crystal & theory & remark & net magnetic moment μ [μB/atom] \\
\hline
orthorhombic CuGeO$_3$ & r2SCAN & in its own antiferromagnetic order & 0.0 \\